When SiGe (space group Cmc2₁) is calculated with DFT (PBEsol), the ΔH_mix from the P63/mmc end members Si and Ge is 13.77 meV atom⁻¹.

We ran r2SCAN+D3(BJ) on a neutral Y vacancy (7-fold site) in Sc4Y2O9 (space group R3) (60-atom cell) and found that its net μ_spin per cell is 3 μ_B and its largest local magnetic moment (spin contribution) is 0.653 μ_B.

When a neutral vacancy on the Mn sublattice in manganese(II) oxide (space group R-3m) (28-atom supercell, O-rich conditions) is calculated with DFT (PBEsol), the defect formation enthalpy ΔHf is -2.78 eV.

When Ti₂SiGe (010) (space group C2/m) (thickness t = 3.7 Å) is calculated with DFT (PBE), the E_surf is 1.61 J m⁻².

We ran DFT (PBEsol) on a neutral Si-on-Nb antisite in NbSi2C3 (space group P3m1) (24-atom cell) and found that its density of states N(E) averaged over approximately EF ± 0.4 eV is 0.263 states/eV per atom.

We ran DFT (PBEsol) on Sc₃Al₂N₅ (space group C2/m) and found that its shortest interatomic distance is 2.078 Å.

When Hg on the In site (site 1 of 3) in In₃GaS₄ (space group P3m1) (on 1 of 12 sublattice sites) is calculated with SevenNet-l3i5+D3(BJ) (machine-learned potential), the substitution energy E_sub is 1.23 eV.

We ran PET-MAD-S 1.6+D3(BJ) (machine-learned potential) on gallium antimonide (110) (thickness t = 4.4 Å) and found that its E_surf is 0.59 J m⁻².

We ran optB88-vdW on Nb on the Mo site in TaMoS₄ (space group P-6m2) (on 1 of 4 sublattice sites) (remark: doubtful: it includes the strain energy of another functional's geometry) and found that its substitution energy E_sub is -0.58 eV.

We ran r2SCAN+rVV10 on α-tin (111) (space group Fd-3m) (slab thickness 11.3 Å, H-passivated) (remark: doubtful: it includes the strain energy of another functional's geometry) and found that its surface formation energy with respect to the bulk and H₂ molecules is 0.495 J m⁻².

When Ga₂AlP₂As (11-20) (space group P3m1) (thickness t = 3.9 Å) is calculated with r2SCAN meta-GGA, the E_vac − E_VBM is 5.87 eV.

We ran DFT (PBEsol) on P on the Se site (site 5 of 6) in Mg₃Cd₂ZnSe₆ (space group Cm) (8.33% P-doped) and found that its length of lattice vector a is 15.45 Å, its length of lattice vector b is 4.139 Å, its lattice constant c is 10.10 Å, its avg. dopant–NN distance (4 neighbors) is 2.489 Å and its ΔV/V (per-atom volumes) is -0.714 %.